Calculated properties

At the r2SCAN with semicore states level, an O atom (bonded to 2 Ga and 1 Zn at 1.84 to 2.16 Å) in amorphous In-Ga-Zn oxide (In:Ga:Zn = 1:3:6) (defect-free, quenched sample 5) (remark: such values missed their lab check; a learned potential made the glass; the sign means little, as η is near 1) shows a NQCC C_Q for ¹⁷O of 4.44 MHz. At the ωB97M-V/C-PCM//B3LYP-D4 level, the aqueous oxidation of the Ge-Ge bond of Ge(OH)2-Ge on an edge of a ten-atom cage cut from germanium and capped with H, as on a (100) face (a cluster model of germanium) by peracetic acid (3 extra explicit H2O, [etchant] = 1 M, multistep oxidation pathway) (remark: this method missed its lab check; probably too high, as this functional overestimates saddles with a long O-O bond) shows a Gibbs energy of the third transition state relative to the separated reactants (2 Ge-O bonds form, Ge-Ge breaks and O-O breaks, 25 °C) of 114.0 kJ/mol. According to RPBE on rescaled r2SCAN geometries, an unsupported (112̄0) film with a thickness of 1.13 nm, made of molybdenum monophosphide (MoP) [P6̄m2] (7-atomic-layer slab, ordered Cl adsorption on the top side at a coverage of 5.6 × 10¹⁴ atoms/cm², conduction along [11̄00] at 300 K) (remark: not checked against measurements; functionals differ widely on its moments; the adsorbed atoms are so close that they probably repel and overlap; for the clean film: very sensitive to the Fermi level) has a ballistic conductance relative to the clean film along the same crystal direction of 1.31. According to ωB97X-D3(BJ), the gas-phase oxidative addition Rh(EtCp) + HI → RhH(EtCp)I has a transition-state entropy relative to the separated reactants at 298 K and 1 bar for the triplet pathway of -134.1 J/(mol K) and a ΔZPVE from separated reactants to the transition state on the triplet PES of 2.0 kJ mol⁻¹. At the PBEsol on rescaled r2SCAN geometries level, Cu on one Al site paired with S displaced from the center of a second, vacant Al site in aluminium (Al) [Fm3̄m] (4.10 Å pair in a 108-site cell, parent sites 4.88 Å apart, 2 host atoms common to both first shells, S–Al coordination number 3) (remark: the same calculation in r2SCAN missed its lab check on indium's pairs in Cu and Ag; may include binding to the vacancy beside S; may not be converged with the k-mesh) shows a binding energy Eb (positive values indicate an attractive interaction) of 0.019 eV. At the r2SCAN+rVV10 level, one He atom on free-standing monolayer 1H-WSe2 with one Se vacancy in the upper face (in its physisorption well on the upper side) shows a net magnetic moment of 0.00 Bohr magnetons. According to harmonic transition-state theory on RPBE//rev-vdW-DF2, CH₃C(CH₂)CH₃(a) → CH₃C(CH)CH₃(a) + H(a) on the Ni(111) facet has a 300 °C reverse rate constant per site at unit coverages, log10(k/s⁻¹) of 7.8 and a log10 of the probability of reaction per surface impingement from the gas at 300 °C of -10.6. According to HSE06, N on O's site next to a vacancy of O in Si2N2O [Cmc21] (in its lowest form at each charge) (remark: the supercell may bias an open shell's anisotropy; a charge isn't stable at this strain; not checked against measurements) has a defect level E(0/-1) − Ev, hydrostatic strain with ΔV/V₀ = +1.5% of 2.070 eV, a Fermi level above EV at which the stable charge state changes between 0 and -1, with +2% biaxial strain in the (001) plane of 2.036 eV and an ε(0/-1) − E_VBM under [100] uniaxial stress at +1% strain of 2.018 eV. At the LAK on r2SCAN geometries level, the 36 Ga atoms in amorphous In-Ga-O with In:Ga = 1:1 (pristine, quenched model 8) (remark: such values missed their lab check; a learned potential made the glass) shows a mean absolute C_Q(⁷¹Ga) (all sites) of 17.2 MHz, a ⁷¹Ga QCC C_Q (mean magnitude over the 20 atoms with oxygen coordination number 4) of 17.2 MHz and a ⁷¹Ga QCC C_Q (mean magnitude over the 16 atoms with oxygen coordination number 5) of 17.2 MHz. At the HSE06 level, a Mg–Cd defect pair (Mg_{Ga}–Cd_{Ga}) in wurtzite gallium mononitride (most stable geometry for each charge state) (remark: the pair may not be bound; not checked against measurements) shows a ΔEf (q = -2, EF = E_VBM) at a hydrostatic volume change ΔV/V0 = -1.5% of 229 meV, a ΔEf (q = -2, EF = E_VBM) at a hydrostatic volume change ΔV/V0 = +1.5% of -229 meV, a change in defect formation energy at -2% biaxial strain in the (001) plane for charge state -2, with the Fermi level at the VBM of 361 meV, a change in defect formation energy at +2% biaxial strain in the (001) plane for charge state -2, with the Fermi level at the VBM of -691 meV, a change in defect formation energy at -1% strain under uniaxial stress along [100] for charge state -2, most favorable orientation, Fermi level at the VBM of -15 meV and a change in defect formation energy at +1% strain under uniaxial stress along [100] for charge state -2, most favorable orientation, Fermi level at the VBM of -145 meV. At the r2SCAN level, polar orthorhombic Hf₀.₅Zr₀.₅O₂ (S.G. 29, Pca21), 1.56% O site vacancies, uncompensated (epitaxially strained to the (001) plane of the polar phase at 0% biaxial strain, in its own lowest-energy orientation, single Hf₁₆Zr₁₆O₆₃ SQS) (remark: not checked against measurements) shows a calculated bandgap (counting any defect levels) of 1.8 eV. At the PBEsol on r2SCAN geometries level, Cd solute in columbium (Nb) [Im3̄m] (remark: the same calculation in r2SCAN missed its lab check on differences between solutes) shows an equilibrium activation energy for diffusion by the vacancy mechanism, relative to its most stable site of 3.32 eV.